{"formula": "(110) surface of germanium with one F atop every top-layer Ge atom", "case": "etch step (*Ge)(*GeF)GeF2 + Br2(g) → (*Ge)GeBrF2 + *GeBrF (Br2 breaking the Ge-Ge chain bond; once the site has reacted with 1 F2), 1.36 nm² surface cell", "xc": "r2SCAN+rVV10", "Ge-Br distance at the transition state (a bond that the reaction forms, shorter of two) [Å]": 2.62, "Ge-Br distance at the transition state (a bond that the reaction forms, longer of two) [Å]": 2.70, "r‡(Br-Br), bond cleaved in the reaction [Å]": 2.52, "r‡(Ge-Ge), bond cleaved in the reaction [Å]": 2.81, "lower bound on the imaginary-mode wavenumber of the transition state [cm-1]": 252}